At the r2SCAN+U+rVV10 level, triclinic rubidium chromium fluoride (RbCr2F12) in No. 1 shows an E_f of -2.33 eV per atom.
At the r2SCAN+U level, Ag2MnO2(PO4) in C2/m shows an E_f of -1.45 eV per atom.